Calculated properties

We ran hybrid DFT (HSE06) on cubic perovskite ZrPbO$_{3}$ and found that its calculated smallest direct gap is 3.412 eV.
When rhombohedral Ga$_{6}$InAs$_{6}$Sb (R3m, No. 160) (under 8 GPa pressure) is calculated with DFT (LDA) (remark: doubtful: the gap is so narrow that the bands may be crossed or inverted), the calculated smallest direct gap is 0.056 eV.
When triclinic AuAl$_{3}$O$_{6}$ (P$\bar{1}$, No. 2) (under 4 GPa pressure) is calculated with HLE17, the calculated smallest direct gap is 1.899 eV.
We ran HSE03 on PbGe2H6 (C2/m) and found that its calculated smallest direct gap is 0.850 eV.
We ran WC on tetragonal WBaO$_{4}$ and found that its calculated smallest direct gap is 4.730 eV.
When rhombohedral Sn$_{3}$HfS$_{7}$Se (R3m, No. 160) is calculated with hybrid DFT (HSE06), the calculated smallest direct gap is 1.636 eV.
When Cs2Hg2Br2I3Cl (Pm) is calculated with RS-DDH, the calculated smallest direct gap is 4.069 eV.
In experiments on unstrained WS2 (P63/mmc), the smallest direct gap is 2.0 eV (300 K, A exciton transition energy, exciton binding not added). We ran r²SCAN+D3(BJ) on WS2 (P-6m2) (-0.75% biaxial strain in the (0001) plane) and found that its calculated smallest direct gap is 2.020 eV.
We ran hybrid DFT (HSE06) on rhombohedral HgB$_{2}$GeO$_{6}$ (R$\bar{3}$, No. 148) and found that its calculated smallest direct gap is 4.098 eV.
We ran HSE06+D3 on monoclinic SbS$_{2}$ (C2/m, No. 12) and found that its calculated smallest direct gap is 2.243 eV.
Experimentally, PbSe (rocksalt, Fm-3m) has a smallest direct gap of 0.29 eV (300 K). When PbSe (P63mc) is calculated with DFT (LDA) (remark: doubtful: the k-points may have missed a band edge, or a crossing of bands), the calculated smallest direct gap is 0.477 eV.
We ran M05-2X on orthorhombic Na$_{6}$Cs$_{3}$SbAs$_{2}$O$_{12}$ (I222, No. 23) and found that its calculated smallest direct gap is 7.790 eV.